Simulation summary

When Pt3Cu8 in C2/m is calculated with r2SCAN, the avg. Bader charge (Pt) is -0.66 e and the avg. Bader charge (Cu) is 0.25 e. We ran r2SCAN on Ir3RhLa2Si4 in P-4m2, no. 115 and found that its N(E_F) is 0.54 per eV per atom. When CsSrMn2I8 in P-3 is calculated with r2SCAN+U+rVV10, the volume magnetization μ_0M is 0.20 T and the electron spin polarisation at ε_F is 100 %. We ran r2SCAN+rVV10 on SrCa2PuSe4 in P2/m and found that its density of states at the Fermi level with spin-orbit coupling is 0.55 per eV per atom. When NpPaCs2Se4 in P2/m, no. 10 is calculated with r2SCAN+rVV10, the cesium 5p occupation number per atom is 6.0, the centre of gravity of the occupied Cs 5p states with respect to the Fermi energy is -10.35 eV, the protactinium 6d occupation number per atom is 2.4, the protactinium 5f occupation number per atom is 1.8, the centre of gravity of the occupied Pa 5f states with respect to the Fermi energy is -1.04 eV and the neptunium 6d occupation number per atom is 2.0. We ran r2SCAN+rVV10 on Nb7Se12 in C2/m, no. 12 and found that its shear modulus of elasticity is 30.2 GPa, its E is 77.2 GPa, its ν is 0.28, its volumetric mass density is 6.53 g/cc, its bulk modulus is 54.4 GPa and its universal anisotropy index A^U is 3.6. We ran r2SCAN+rVV10 on CuCsSe4 in P2_12_12_1, no. 19 and found that its ΔH_f is -0.5 eV per atom. When RbMnScSe3 in Cmcm is calculated with r2SCAN+rVV10, the computed band gap is 1.7 eV. We ran r2SCAN on In4CuRhSc2 in Amm2, no. 38 (remark: metallic, and in good metals electrons carry most of the heat) and found that its Pugh ratio (K/G) is 2.52, its v_l is 4.45 km/s, its shear sound velocity is 2.27 km/s, its Debye sound velocity v_D is 2.54 km/s, its Debye temperature is 279 K and its amorphous limit of the lattice thermal conductivity is 0.68 W m⁻¹ K⁻¹. When ZnBa2O3 in C2/c, no. 15 is calculated with r2SCAN, the hole effective mass at 11° from the c* axis is 3.5 mₑ, the hole effective mass along the b axis is 7.8 mₑ and the hole effective mass at 11° from the a axis is 10 mₑ. When WTaTe4 in Pmn2_1, no. 31 is calculated with r2SCAN+rVV10, the wavelength of the dip in reflectivity is 550 nm and the reflectance at the dip minimum is 34 %. When AuSeBr in Pnma, no. 62 is calculated with HSE06, the computed direct band gap is 1.59 eV, the computed band gap with SOC is 1.13 eV and the computed direct band gap with SOC is 1.61 eV. When VCu2Au8 in C2/m is calculated with r2SCAN, the density of states at the Fermi level with spin-orbit coupling is 0.31 per eV per atom. When ZnK2RbCl5 in I4/mcm, no. 140 is calculated with r2SCAN+rVV10, the absolute value of eQV_zz/h at the potassium nucleus is 2.47 MHz, the frequency of the uppermost K NQR line is 1.24 MHz, the V_zz at the Zn nucleus is -1.61 ×10²¹ V/m², the η_Q(Zn) is 0.00, the absolute value of eQV_zz/h at the zinc nucleus is 4.75 MHz and the frequency of the uppermost Zn NQR line is 1.43 MHz. When TiPu2F8 in C2/m, no. 12 is calculated with r2SCAN+U, the ΔH_f is -3.9 eV per atom. When Ti2GeSi in P2_1/m, no. 11 is calculated with r2SCAN, the elastic constant C11 is 296 GPa, the elastic constant C12 is 76.7 GPa, the elastic constant C13 is 80.7 GPa, the elastic constant C22 is 263 GPa, the elastic constant C23 is 111 GPa and the elastic constant C33 is 217 GPa. We ran r2SCAN on Ir3Dy2Ge5 in Ibam, no. 72 and found that its average imaginary part of the interband relative permittivity (800–2500 nm) is 27. We ran r2SCAN on Sn7AgBa2 in P-4m2, no. 115 and found that its N(E_F) is 0.37 per eV per atom. When CeZnN2 in R-3m is calculated with r2SCAN, the NN Zn–N separation is 1.81 Å and the NN Ce–N separation is 2.38 Å. When RhB (rhodium monoboride) in Pnma, no. 62 is calculated with r2SCAN, the CIELAB lightness is 80, the a* value is 1, the yellowness (b*) is 2 and the C*_ab is 2. When Ca4SiAs in P4/mmm is calculated with r2SCAN, the interband part of Im ε(ω) at a photon energy of 3 eV is 7.3 and the interband part of Im ε(ω) at a photon energy of 5 eV is 7.5. When Ag4Te in I4/m, no. 87 is calculated with r2SCAN, the intensity reflection coefficient at 450 nm is 54 %, the intensity reflection coefficient at 550 nm is 55 %, the intensity reflection coefficient at 633 nm is 50 % and the intensity reflection coefficient at 650 nm is 49 %. We ran r2SCAN on Y3GaSi in Cmmm and found that its plasma energy is 1.63 eV, its root-mean-square Fermi velocity is 2.70 ×10⁵ m/s, its figure of merit ρ_0λ is 52.4 ×10⁻¹⁶ Ω m², its plasma frequency along the direction where it is lowest is 1.37 eV, its ħω_p (max) is 1.97 eV and its electrical resistivity times electron mean free path (ρ·λ) for transport along the best axis is 36.5 ×10⁻¹⁶ Ω m². We ran HSE06 on ULi2Cs2Te4 in C2/m, no. 12 and found that its computed direct band gap is 2.02 eV. When Zr2Sc6La in P-6m2, no. 187 is calculated with r2SCAN, the V_zz at the La nucleus is -22.0 ×10²¹ V/m², the η_Q(La) is 0.00, the absolute value of eQV_zz/h at the lanthanum nucleus is 110 MHz, the frequency of the uppermost La NQR line is 23.5 MHz, the V_zz at the Zr nucleus is 8.87 ×10²¹ V/m² and the η_Q(Zr) is 0.00. When SnAg2Te3 in Imm2, no. 44 is calculated with r2SCAN+rVV10, the Bader volume averaged over Ag sites is 25.3 Å³, the Bader volume averaged over Sn sites is 27.1 Å³ and the Bader volume averaged over Te sites is 39.9 Å³. When Fe12CaB6 in R-3m, no. 166 is calculated with r2SCAN, the Bader volume averaged over Ca sites is 12.5 Å³, the Bader volume averaged over Fe sites is 10.9 Å³ and the Bader volume averaged over B sites is 9.5 Å³. When CuCa2 in C2/m, no. 12 is calculated with r2SCAN, the atomic volume is 30 A^3/atom. When Mg2KCs3Cl8 in P-3m1, no. 164 is calculated with r2SCAN+rVV10, the conduction-band density-of-states effective mass is 0.43 mₑ, the CB effective density of states at 300 K is 7.1e+18 cm^-3, the energy offset of the second conduction band from the first is 1.31 eV, the m*_DOS,h is 26 mₑ, the N_V (300 K) is 3.2e+21 cm^-3 and the splitting of the top two valence bands is 0.00 eV. When Sn3InAg4Sr2 in P-4m2, no. 115 is calculated with r2SCAN, the tin 5s occupation number per atom is 1.6, the centre of gravity of the occupied Sn 5s states with respect to the Fermi energy is -7.35 eV, the tin 5p occupation number per atom is 3.4 and the centre of gravity of the occupied Sn 5p states with respect to the Fermi energy is -2.30 eV. We ran r2SCAN on SnV6As in Pm-3, no. 200 and found that its atomic volume is 14 A^3/atom. When Sn2CaSb2 in R-3m, no. 166 is calculated with r2SCAN+rVV10, the plasma energy is 1.10 eV, the root-mean-square Fermi velocity is 4.69 ×10⁵ m/s, the figure of merit ρ_0λ is 204 ×10⁻¹⁶ Ω m², the plasma frequency along the direction where it is lowest is 0.82 eV, the ħω_p (max) is 1.21 eV and the electrical resistivity times electron mean free path (ρ·λ) for transport along the best axis is 179 ×10⁻¹⁶ Ω m².